r2SCAN+rVV10//rev-vdW-DF2 predicts that the reaction AlH3(N(CH3)3)* → AlH3* + N(CH3)3* on Al/Sc-terminated Al3Sc(111) precovered with 5.2 I per nm² (1.16 nm² cell) (remark: the same calculation in rev-vdW-DF2 missed its lab check on clean surfaces' barriers; no saddle was found on the path) has an energy of the proposed path's top relative to the gas-phase reactant of -0.02 eV and an energy of the proposed path's top less that on the clean surface, both relative to the gas of 0.85 eV.